| Compound | Space group | Functional | Remark | Enthalpy of formation [eV per atom] | experiment |
|---|---|---|---|---|---|
| WMo2ReSe8 | #6 | rev-vdW-DF2 | doubtful: it includes the strain energy of another functional's geometry | -0.45 | - |
| Cu2CdSnSe3Te | Cm | DFT (PBEsol) | - | -0.29 | - |
| AgInSe2 | #33 | hybrid DFT (HSE06) | - | -0.56 | AgInSe2 (I-42d): formation enthalpy = -241.8 kJ/mol |
| La2Ru3RhSi2P2 | C2 | DFT (r2SCAN) | - | -1.11 | - |
| CsCu2Cl2I | P21/m | r2SCAN+SOC | doubtful: it includes the strain energy of another functional's geometry | -1.08 | - |
| HfZrVTe6 | #146 | rVV10 | - | -0.60 | - |
| NiAgCu5 | R3m | DFT (PBEsol) | - | 0.09 | - |
| Zr6GeSb2 | #189 | DFT (PBEsol) | - | -0.77 | - |
| ordered MgS0.5Se0.5 | #31 | mBEEF | - | -1.52 | - |
| In4GaAs3Sb2 | R3m | DFT (r2SCAN) | - | -0.28 | - |
| RuOs2Pd4 | C2/m | r2SCAN+SOC | doubtful: it includes the strain energy of another functional's geometry | 0.18 | - |
| Sc3Au2Al4 | #12 | DFT (r2SCAN) | - | -0.70 | - |
| ordered MoSe0.25S0.5Te1.25 | #8 | rev-vdW-DF2 | - | -0.44 | - |
| Pt7Cu2 | #162 | MS2 | doubtful: it includes the strain energy of another functional's geometry | -0.07 | - |
| Cu3Al2InSe6 | #5 | HSE06+D3(BJ) | - | -0.57 | - |
| AlBiO4 | Cmmm | hybrid DFT (HSE06) | doubtful: it includes the strain energy of another functional's geometry | -1.65 | - |